Crystal	Symmetry	Theory	ΔHf [eV per atom]
SiTeS4	P1, triclinic	r2SCAN+rVV10	-0.35